Calculated properties

With HSE06+SOC, we obtain for n-type carriers in calcium-intercalated graphite (CaC<sub>6</sub>) a Seebeck coefficient at 900 K (doping 1e+18 per cm³) of -5 μV/K, a Seebeck coefficient at 900 K (doping 1e+19 per cm³) of -5 μV/K, a Seebeck coefficient at 900 K (doping 1e+20 per cm³) of -5 μV/K and a Seebeck coefficient at 900 K (doping 1e+21 per cm³) of -4 μV/K.
With r²SCAN+SOC, we obtain for n-type carriers in Li<sub>2</sub>ZnGeO<sub>4</sub> (No. 31) a Seebeck coefficient at 900 K (doping 1e+18 per cm³) of -519 μV/K, a Seebeck coefficient at 900 K (doping 1e+19 per cm³) of -323 μV/K and a Seebeck coefficient at 900 K (doping 1e+20 per cm³) of -145 μV/K.
With r²SCAN+SOC, we obtain for n-type carriers in IrBiP (No. 14) (remark: The undoped crystal's own electrons and holes change the coefficient by 10 μV/K or more up to 10¹⁸ per cm³ at 300 K, up to 10¹⁹ at 600 K and up to 10²⁰ at 900 K, and the second set's often at heavier doping and lower temperature too. Those values, of which some even have their sign reversed, hang on the gap, and on giving electrons and holes the same relaxation time. r2SCAN usually makes a gap too narrow. HSE06 gives these bands a gap of 0.44 eV) a Seebeck coefficient at 900 K (doping 1e+18 per cm³) of -9 μV/K, a Seebeck coefficient at 900 K (doping 1e+19 per cm³) of -39 μV/K, a Seebeck coefficient at 900 K (doping 1e+20 per cm³) of -183 μV/K and a Seebeck coefficient at 900 K (doping 1e+21 per cm³) of -102 μV/K.
With HSE06+SOC, we obtain for p-type transport in SrAg<sub>2</sub>Te<sub>2</sub> (No. 164) a Seebeck coefficient at 900 K (doping 1e+18 per cm³) of 598 μV/K, a Seebeck coefficient at 900 K (doping 1e+19 per cm³) of 402 μV/K, a Seebeck coefficient at 900 K (doping 1e+20 per cm³) of 219 μV/K and a Seebeck coefficient at 900 K (doping 1e+21 per cm³) of 79 μV/K.
Calculations on electrons in ZnAlSbTe (R3m) with HSE06+SOC yield a Seebeck coefficient at 900 K (doping 1e+18 per cm³) of -666 μV/K, a Seebeck coefficient at 900 K (doping 1e+19 per cm³) of -471 μV/K, a Seebeck coefficient at 900 K (doping 1e+20 per cm³) of -290 μV/K and a Seebeck coefficient at 900 K (doping 1e+21 per cm³) of -142 μV/K.
Calculations on holes in NaNbO3 (R3c) with r²SCAN+SOC yield a Seebeck coefficient at 900 K (doping 1e+18 per cm³) of 900 μV/K, a Seebeck coefficient at 900 K (doping 1e+19 per cm³) of 702 μV/K, a Seebeck coefficient at 900 K (doping 1e+20 per cm³) of 503 μV/K and a Seebeck coefficient at 900 K (doping 1e+21 per cm³) of 304 μV/K.
With HSE06+SOC, we obtain for p-type transport in Sr<sub>7</sub>W<sub>4</sub>O<sub>19</sub> (No. 12) (remark: The holes are so heavy that they may hop rather than move in bands, which the calculation assumes) a Seebeck coefficient at 900 K (doping 1e+18 per cm³) of 858 μV/K, a Seebeck coefficient at 900 K (doping 1e+19 per cm³) of 659 μV/K, a Seebeck coefficient at 900 K (doping 1e+20 per cm³) of 461 μV/K and a Seebeck coefficient at 900 K (doping 1e+21 per cm³) of 262 μV/K.
Calculations on p-type transport in Cu<sub>4</sub>TiTe<sub>4</sub> (No. 121) with HSE06+SOC yield a Seebeck coefficient at 900 K (doping 1e+18 per cm³) of 722 μV/K, a Seebeck coefficient at 900 K (doping 1e+19 per cm³) of 525 μV/K, a Seebeck coefficient at 900 K (doping 1e+20 per cm³) of 333 μV/K and a Seebeck coefficient at 900 K (doping 1e+21 per cm³) of 167 μV/K.
Calculations on holes in CdGaON (Pca21) with r²SCAN+SOC (remark: The undoped crystal's own electrons and holes change the coefficient by 10 μV/K or more up to 10¹⁸ per cm³ at 900 K, and the second set's often at heavier doping and lower temperature too. Those values hang on the gap, and on giving electrons and holes the same relaxation time. r2SCAN usually makes a gap too narrow. HSE06 gives these bands a gap of 1.64 eV) yield a Seebeck coefficient at 900 K (doping 1e+18 per cm³) of 244 μV/K, a Seebeck coefficient at 900 K (doping 1e+19 per cm³) of 540 μV/K, a Seebeck coefficient at 900 K (doping 1e+20 per cm³) of 351 μV/K and a Seebeck coefficient at 900 K (doping 1e+21 per cm³) of 161 μV/K.
Calculations on n-type carriers in ZnScF<sub>5</sub> (No. 15) with r²SCAN+SOC yield a Seebeck coefficient at 900 K (doping 1e+18 per cm³) of -683 μV/K, a Seebeck coefficient at 900 K (doping 1e+19 per cm³) of -485 μV/K, a Seebeck coefficient at 900 K (doping 1e+20 per cm³) of -294 μV/K and a Seebeck coefficient at 900 K (doping 1e+21 per cm³) of -140 μV/K.
Calculations on p-type transport in Cd(C<sub>4</sub>H<sub>3</sub>N<sub>2</sub>Cl)<sub>2</sub>(SCN)<sub>2</sub> (No. 2) with r²SCAN+SOC (remark: The holes are so heavy that they may hop rather than move in bands, which the calculation assumes) yield a Seebeck coefficient at 900 K (doping 1e+18 per cm³) of 782 μV/K, a Seebeck coefficient at 900 K (doping 1e+19 per cm³) of 584 μV/K, a Seebeck coefficient at 900 K (doping 1e+20 per cm³) of 385 μV/K and a Seebeck coefficient at 900 K (doping 1e+21 per cm³) of 183 μV/K.
Calculations on holes in Cu2ZnIn2S5 (Cm) with HSE06+SOC yield a Seebeck coefficient at 900 K (doping 1e+18 per cm³) of 637 μV/K, a Seebeck coefficient at 900 K (doping 1e+19 per cm³) of 444 μV/K, a Seebeck coefficient at 900 K (doping 1e+20 per cm³) of 251 μV/K and a Seebeck coefficient at 900 K (doping 1e+21 per cm³) of 107 μV/K.
Calculations on p-type transport in Rb<sub>3</sub>Sc(OH)<sub>6</sub> (No. 167) with HSE06+SOC (remark: The holes are so heavy that they may hop rather than move in bands, which the calculation assumes) yield a Seebeck coefficient at 900 K (doping 1e+18 per cm³) of 876 μV/K, a Seebeck coefficient at 900 K (doping 1e+19 per cm³) of 678 μV/K, a Seebeck coefficient at 900 K (doping 1e+20 per cm³) of 480 μV/K and a Seebeck coefficient at 900 K (doping 1e+21 per cm³) of 282 μV/K.
With HSE06+SOC, we obtain for holes in Be2GeSiAs4 (I-4) a Seebeck coefficient at 900 K (doping 1e+18 per cm³) of 620 μV/K, a Seebeck coefficient at 900 K (doping 1e+19 per cm³) of 424 μV/K, a Seebeck coefficient at 900 K (doping 1e+20 per cm³) of 238 μV/K and a Seebeck coefficient at 900 K (doping 1e+21 per cm³) of 99 μV/K.
With r²SCAN+SOC, we obtain for electrons in In8As7P (F-43m) (remark: The undoped crystal's own electrons and holes change the coefficient by 10 μV/K or more up to 10¹⁸ per cm³ at 600 K and up to 10¹⁸ at 900 K, and the second set's often at heavier doping and lower temperature too. Those values hang on the gap, and on giving electrons and holes the same relaxation time. r2SCAN usually makes a gap too narrow. HSE06 gives these bands a gap of 0.47 eV) a Seebeck coefficient at 900 K (doping 1e+18 per cm³) of -106 μV/K and a Seebeck coefficient at 900 K (doping 1e+19 per cm³) of -95 μV/K.
Calculations on holes in Ca2ZrTiO6 (P21/c) with r²SCAN+SOC yield a Seebeck coefficient at 900 K (doping 1e+18 per cm³) of 923 μV/K, a Seebeck coefficient at 900 K (doping 1e+19 per cm³) of 725 μV/K, a Seebeck coefficient at 900 K (doping 1e+20 per cm³) of 527 μV/K and a Seebeck coefficient at 900 K (doping 1e+21 per cm³) of 330 μV/K.